The metal atom (of those within 4 Å) whose 1s level changes most at interstitial H (charge +1) in amorphous In-Ga-Zn oxide (In:Ga:Zn = 1:1:2) was studied in HSE06 on r²SCAN geometries (remark: such values missed their lab check; a learned potential made the glass; some sites include a lasting rearrangement of the glass), where its ⁶⁷Zn nuclear quadrupole coupling constant C_Q (mean absolute value, 17 sites with Zn in that position) equals 23.6 MHz, its smallest absolute ⁶⁷Zn NQCC (C_Q) of 17 sites with Zn in that position equals 12.9 MHz, its maximum magnitude of the ⁶⁷Zn quadrupolar coupling constant C_Q over 17 sites where that atom is Zn equals 50.6 MHz, its 1σ variation over 17 Zn sites in the unsigned ⁶⁷Zn NMR quadrupolar coupling C_Q equals 9.2 MHz, its mean absolute ⁷¹Ga quadrupolar coupling constant C_Q over 11 sites where that atom is Ga equals 17.9 MHz and its ⁷¹Ga QCC magnitude (C_Q), min. of 11 sites where the metal is Ga equals 7.2 MHz.

Within PBEsol ΔSCF on r²SCAN+rVV10 geometries, a surface Hf atom (bonded to 6 O, and to O of the adsorbate; 1.3 Å below the adsorbate-free surface's top heavy atom) beside intact adsorbed CF3COOH on bare monoclinic HfO2(-111) (coverage 0.76 per nm²) (remark: its lab check passed, but had no case like this; at best metastable, as a reacted form is lower; a bond of the surface opens; less sure for a transition metal in a compound) is found to have a Hf 4f7/2 core-level shift with respect to the substrate line of 0.13 eV.

an Al vacancy near the interface of pseudomorphic Al0.5Ga0.5N on GaN(0001) (3.5 Å into the Al0.5Ga0.5N from interface 2, the N face, (000-1), of GaN against Al0.5Ga0.5N, at a site bonded to 4 N, Fermi level at the VBM of GaN, against fcc Al) was studied in DFT-r2SCAN (remark: one site in one model; not checked against measurements), where its formation energy for a defect charge of 0 equals 9.35 eV, its formation energy for a defect charge of -1 equals 10.14 eV, its formation energy for a defect charge of -2 equals 11.36 eV and its formation energy for a defect charge of -3 equals 12.96 eV.

Within DFT-r2SCAN, one additional Co atom in an amorphous SiO2 network carrying one OH group per six Si atoms (net charge +1, mean of the cells) (remark: not checked against measurements; the glass is a bond-switching model) is found to have a migration barrier over 10 Å from the lowest-energy site of 0.89 eV.

Within r²SCAN+rVV10//rev-vdW-DF2, Ta(CH3O)4(NH) adsorbed on the N-terminated (10-11) surface of ε-TaN (remark: the same calculation in rev-vdW-DF2 missed its lab check) is found to have a formation energy E_f with respect to solid tantalum and gaseous CH4, H2O, NH3 and H2 of -3.68 eV.

The reaction O-AlEt2* + H → O-AlEt* + C2H6 (ligand's removal by a hydrogen atom; following O-H* + AlEt3 → O-AlEt2* + C2H6; the grafted Al is bonded to one O and one OH of the surface) on SiO2(101) (α-cristobalite, 4.9 single silanols/nm²) (simulation box cross-sectional area: 1.63 nm2) was studied in r²SCAN+rVV10, where its highest occupied level of the slab relative to the vacuum level before the reaction equals -5.91 eV, its slab LUMO energy relative to vacuum before the reaction step equals -1.64 eV and its Δμ_z per cell at the TS relative to the surface before reaction (z along the outward normal) equals -0.22 e Å.

a free-standing (100) film of 6 cation layers cut from polar orthorhombic (Pca21) ZrO2 (polar axis c, 1×2 cell, bare, doped with 1 Ca for Zr and 1 O vacancy per 51 Å² cell, dopants in the outermost cation layer) was studied in LDA on r²SCAN+rVV10 geometries (remark: the same calculation in r2SCAN+rVV10 missed its lab check; the doped film is only metastable; the doped film is only metastable with the dopants in the middle; includes a rearrangement of a face with the dopants in the middle), where its Ca dopant segregation energy referenced to the mid-film position, negative for favorable segregation equals -1.363 eV per Ca.

Within transition-state theory on RPBE//r²SCAN+rVV10, the reaction GaCl3(g) → GaCl2* + Cl* (dissociative adsorption; GaCl2 goes to the Ga atom and Cl to the As atom) at two top atoms that face each other across a trough (bare Ga and bare As) on clean GaAs(110) (1.35 nm² cell) (remark: r2SCAN+rVV10 missed its lab check on barriers; a higher saddle may lie on the way) is found to have a lg(r/s⁻¹) per free surface site, gas → TS, 1 Torr, 550 °C of -5.7, a lg(r/s⁻¹) per free surface site, gas → TS, 1 Torr, 700 °C of -4.5, a log10(k/s⁻¹) from the adsorbed state at 400 °C of -2.0, a log10(k/s⁻¹) from the adsorbed state at 550 °C of 0.8 and a log10(k/s⁻¹) from the adsorbed state at 700 °C of 2.8.

Within BEEF-vdW on rev-vdW-DF2 geometries, an ordered monolayer of the alcohol C12H26O (R-OH → RO* + H*, R = dodecyl, H* on a surface anion) on α-Al2O3 (surface orientation (1-102), no adsorbates) (packing density 2.74 molecules/nm², 2 per supercell) (remark: not checked against measurements) is found to have a grafting energy per molecule from the vapour onto the ungrafted surface (favourable when negative) of -2.09 eV.

Within DFT-r2SCAN, a Zn atom (bonded to 4 O; 3.72 Å from the defect) at an O vacancy holding two H (charge +2; as one H on metal and a hydroxyl; the missing O was bonded to 3 Ga; nearest metals Ga at 1.8 Å, Ga at 2.0 Å, Ga at 2.2 Å, Ga at 3.1 Å and Zn at 3.6 Å) in amorphous gallium zinc oxide with an atomic Ga:Zn ratio of 5:1 (remark: not checked against measurements; a learned potential made the glass; without the cell's charged background, about 0.2 eV higher per unit of positive charge; with the core hole its sign may differ) is found to have a Zn 1s XPS binding energy shift (initial-state approximation) referenced to the mean of all Zn sites in the defect-free film of 0.04 eV and an initial-state Zn 1s core-level shift (CLS) from the same atom's binding energy in the pristine structure of 0.35 eV.

Within r²SCAN+rVV10, polar o-Hf0.5Zr0.5O2 with 3.12% of the cations replaced by Sr and 1.56% of the O sites left vacant as compensation (coherent with the (001) plane of the polar phase at 0% biaxial strain, in its own most stable orientation, one SQS supercell (Zr16Hf15SrO63)) is found to have an effective coordination of O atoms of 3.4 and a mean bond length at O sites of 2.137 Å.

Within DFT-r2SCAN, a nearest-neighbor Ti_Zr–Si_Zr pair in m-zirconium dioxide (net charge 0 e) is found to have a Zr Bader charge (one atom, 4.3 Å from the defect center) of 2.66 e and an O Bader charge (one atom, 4.4 Å from the defect center) of -1.29 e.